First-principles data

Crystal; Symmetry; Method; Remark; Result; experiment
cubic Ta; Fd-3m; r2SCAN meta-GGA; -; "mean density of states in a window of roughly ±0.2 eV centred on EF 1.050 states/eV per atom; modulus of rigidity (Hill average) 59.30 GPa; VRH-averaged elastic modulus E 162.1 GPa; elastic stiffness c11 291.8 GPa; elastic stiffness c12 158.9 GPa; elastic stiffness c44 54.96 GPa"; "Ta (Im-3m): Young's modulus = 186 GPa (bulk); Ta (bcc, Im-3m): shear modulus = 69.2 GPa"
1T-TiS2; P-3m1; LDA (VWN); doubtful: it includes the strain energy of another functional's geometry; E − E(C2/m) -185.9 meV atom⁻¹; -